Calculated properties

crystal & space group & system & theory & ΔE vs. the undeformed cell [meV per atom] & average in-plane normal stress (+ tensile, − compressive) [GPa] \\
\hline
Ti2SiGe & C2/m & -1.2% biaxial strain in the (010) plane & MACE-MPA-0 (machine-learned potential) & 2.447 & -2.177 \\
InGa$_{2}$AlSb$_{4}$ & Pmm2 & ε$_{biax}$ = -0.8% in the (001) plane & r2SCAN meta-GGA & 1.021 & -0.676 \\
orthorhombic SiSe$_{2}$ & - & ε$_{biax}$ = -0.75% in the (001) plane & CHGNet 0.3.0+D3(BJ) (machine-learned potential) & 0.228 & -0.195 \\
cristobalite-type BPO4 & I-4 & -1.6% biaxial strain in the (001) plane & DFT (PBEsol) & 1.933 & -1.336 \\